Calculations on BaIrIn4 (Pmma) with r2SCAN meta-GGA yield a density of 8.51 g/cc, an energy relative to competing phases of 2 meV atom⁻¹, an energy of cohesion of 3.61 eV/atom and a DOS at the Fermi level of 0.29 per eV per atom.
With r2SCAN meta-GGA, we obtain for Li12Cu5MgAl15Se7S25 (P1) a volume of 20.1 Å³/atom.